formula, case, method, remark, result
amorphous Al2O3 with 7.2 OH per nm², "reaction [C2H3O2]* + Mo(MeCp)(CO)2(NO) → [C2H3O2]Mo(MeCp)(CO)(NO)* + CO (Mo(MeCp)(CO)2(NO) = dicarbonyl(methylcyclopentadienyl)(nitrosyl)molybdenum) at a full inhibitor layer of acetic acid (bound by AcOH + OH* → C2H3O2* + H2O; 5.4 per nm²), less one molecule per cell,, 1.11 nm² cell", r²SCAN+rVV10, not checked against measurements; an unconfirmed saddle; one patch of a glass that a learned potential made; the reference layer relaxed to a lower form; the slab has a lower form, energy of the transition state with respect to the separated reactants 0.98 eV; activation energy from the adsorbed state 1.88 eV
amorphous HfO2 surface with an OH density of 6.7 nm⁻², "reaction O-H* + HfCp(NMe2)3 → O-Hf(C5H5)(NMe2)2* + HNMe2 (HfCp(NMe2)3 = (cyclopentadienyl)tris(dimethylamido)hafnium), surface cell area 1.19 nm²", HSE06-D3(BJ)//r²SCAN+rVV10, r2SCAN+rVV10 missed its lab check on barriers; a lower path may exist; one patch of a glass that a learned potential made, energy of the transition state with respect to the separated reactants -1.75 eV
amorphous SiO2 surface with an OH density of 4.1 nm⁻², "reaction [C4H12NSi]* + Mo(C6H6)2 → [C4H12NSi]Mo(C6H6)* + C6H6 at a full inhibitor layer of bis(dimethylamino)dimethylsilane (bound by SiMe2(NMe2)2 + H* → SiC4H12N* + C2H7N; 2.1 per nm²), surface cell area 1.45 nm²", optB88-vdW//r²SCAN+rVV10, "not checked against measurements; a structure isn't fully relaxed; from a constrained structure, not a true saddle; one patch of a glass that a learned potential made; the slab has a lower form", energy of the transition state with respect to the separated reactants 0.88 eV
"amorphous Si3N4 film surface with NH2 and NH site densities of 4.3 and 4.3 nm⁻², respectively", "reaction [CO2]H* + RuO4 → [CO2]ORuO2(OH)* at a full inhibitor layer of HCOOH (bound by HCOOH + NH2* → CHO2* + NH3; 4.3 per nm²), surface cell area 1.16 nm²", rev-vdW-DF2//r²SCAN+rVV10, not checked against measurements; its edge-sharing tetrahedra may be unusually reactive; one patch of a glass that a learned potential made; the slab has a lower form, energy of the transition state with respect to the separated reactants 0.32 eV; activation energy from the adsorbed state 0.76 eV; ΔE_rxn (separated reactants → adsorbed products) -1.80 eV
bare Ru(0001), "reaction Ru(cymene)(chd) → Ru(cymene)* + chd* (Ru(cymene)(chd) = (1,3-cyclohexadiene)(p-cymene)ruthenium) at a full inhibitor layer of acetic acid (bound by AcOH → C2H3O2* + ½ H2; 7.6 per nm²), less one molecule per cell,, 1.57 nm² cell", optB88-vdW//r²SCAN+rVV10, "not checked against measurements; a surface atom is drawn up, over an unknown barrier; from a constrained structure, not a true saddle; its electronic state is in doubt", "energy of the transition state with respect to the separated reactants 6.40 eV; activation energy from the adsorbed state 7.13 eV; E_TS(inhibited) − E_TS(uninhibited), each at its best site 8.46 eV"